{"formula": "H:Si0.5Ge0.5(100)-(2×1) with both atoms of every dimer singly H-terminated", "case": "surface Si atom (bonded to H, Si and Ge, and to C of the adsorbate; level with the adsorbate-free surface's top heavy atom) beside reacted GaMe3 (split into C2H6Ga (on Ge) and CH3 (on Si)), surface concentration Γ = 0.82 nm⁻²", "xc": "r²SCAN+rVV10", "remark": "one random arrangement of the alloy; other products may be lower", "bond distance R(Si–H) [angstrom]": 1.49, "Si–Si bond length [angstrom]": 2.35, "bond distance R(Si–Ge) [angstrom]": 2.40, "Si–C bond length to the adsorbate [angstrom]": 1.89}
{"formula": "α-cristobalite SiO2(101) with 4.9 single silanols per nm²", "case": "Si atom (in H4NSi; bonded to 2 H and N, and to O of the surface) of the adsorbed product of the step O-SiH2(NEt2)* + NH3 → O-SiH2(NH2)* + HNEt2 (earlier: SiH2(NEt2)2 binds at O-H and loses NEt2 as HNEt2), coverage 0.61 per nm²", "xc": "r²SCAN+rVV10", "remark": "the product may have lower forms", "bond distance R(Si–H) [angstrom]": 1.48, "bond distance R(Si–N) [angstrom]": 1.74, "d(Si–O_surf) [angstrom]": 1.62, "height z (z = 0 at the top heavy atom of the adsorbate-free surface) [angstrom]": 1.5}
{"formula": "Si(100)-(2×1):H with H–Si–Si–H dimers", "case": "surface Si atom (bonded to H and 2 Si, and to F of the adsorbate; 0.1 Å above the adsorbate-free surface's top heavy atom) beside reacted hexafluorobutadiene (split into C4F5 (on Si) and F (on Si)), surface concentration Γ = 0.85 nm⁻²", "xc": "r²SCAN+rVV10", "remark": "other products may be lower", "bond distance R(Si–H) [angstrom]": 1.49, "minimum bond distance r_min(Si–Si) [angstrom]": 2.34, "longest Si–Si bond [angstrom]": 2.35, "Si–F bond length to the adsorbate [angstrom]": 1.61}
{"formula": "(0001)-oriented α-Al2O3 with its surface hydroxylated to 15.3 bridging OH per nm²", "case": "Si atom (bonded to 2 H and 2 I, and to O of the surface) of intact adsorbed SiH2I2, surface concentration Γ = 0.73 nm⁻²", "xc": "r²SCAN+rVV10", "bond distance R(Si–H) [angstrom]": 1.47, "shortest Si–I bond length [angstrom]": 2.61, "d_max(Si–I) [angstrom]": 2.75, "d(Si–O_surf) [angstrom]": 1.76, "height z (z = 0 at the top heavy atom of the adsorbate-free surface) [angstrom]": 2.0}
{"formula": "bare NiSi(010), in the setting Pnma, whose b is the shortest axis", "case": "Si atom (in H7NSi3; bonded to 2 H and N, and to Ni of the surface) of reacted trisilylamine (split into H7NSi3 (on Ni and Si), H (on Si) and H (on Ni)), coverage 0.89 per nm²", "xc": "r²SCAN+rVV10", "remark": "the thin slab distorts; the surface is metastable, as it has a lower form; other products may be lower", "bond distance R(Si–H) [angstrom]": 1.49, "bond distance R(Si–N) [angstrom]": 1.88, "d(Si–Ni_surf) [angstrom]": 2.23, "height z (z = 0 at the top heavy atom of the adsorbate-free surface) [angstrom]": 2.1}